Simulation summary

* strontium niobium titanium oxide (Sr3Nb2TiO9) (space group P-3m1): MACE-MPA-0 (machine-learned potential) bulk elastic modulus 170 GPa
* CsUTiTe5 (space group Pmma), +2.4% biaxial strain in the (001) plane, other dimensions held: r²SCAN density of states within about 0.4 eV of the Fermi energy 0.530 states/eV per atom, near-EF spin polarization 45.60 %, maximum spin magnetic moment on a single atom 2.282 μ_B, mean in-plane stress (negative in compression) 1.140 GPa
* magnesium zinc oxide (MgZnO2) (space group C2/m), under 8 GPa pressure: r²SCAN unit cell dimension a 19.39 Å, unit-cell parameter b 2.957 Å, c 5.118 Å, crystal density 5.530 g/cm^3, mean NN distance 2.077 Å, minimum first-shell coordination distance d_min of Zn 2.095 Å
* MnGa2S2Se2 (space group P1): HSE unit cell dimension a 5.617 Å, unit-cell parameter b 5.649 Å, c 6.557 Å, crystal density 4.124 g/cm^3, mean NN distance 2.349 Å
* Na3AsS4 (space group I-42m): r²SCAN (remark: doubtful) conduction-band effective mass 0.64 m₀
* eta-Cu2In (space group P6_3/mmc): rVV10 (remark: doubtful: it includes the strain energy of another functional's geometry) formation enthalpy 0.12 eV atom⁻¹ [experimental value: formation enthalpy = -24 kJ/mol (η)]
* TiSSe (space group C2), C2-ordered: GGA-PBEsol formation enthalpy -0.91 eV atom⁻¹
* intermetallic NbRh4Al (space group F-43m): HSE theoretical energy gap 0.00 eV
* calcium mercury oxide (Ca3HgO) (space group Pm-3m), in the unit cell of Ca3ZnO: GGA-PBEsol bulk elastic modulus 58 GPa
* Mg4La2AuAg (space group Amm2), Amm2 order with 44% unlike pairs: r²SCAN density of states within about 0.4 eV of the Fermi energy 0.597 states/eV per atom, relative energy taking the Amm2 atomic ordering with 67% unlike-species pairs as zero -1.155 meV atom⁻¹
* K4NiPdS4 (space group C2/m), -3.6% biaxial strain in the (001) plane, other dimensions held: optB88-vdW theoretical minimum vertical band gap 0.915 eV
* intermetallic InBi (space group P4/nmm), (100) in-plane biaxial strain of +3%: GGA-PBEsol (remark: doubtful) average vF 6.659 10⁵ m/s, total energy per atom referenced to zero strain 8.713 meV atom⁻¹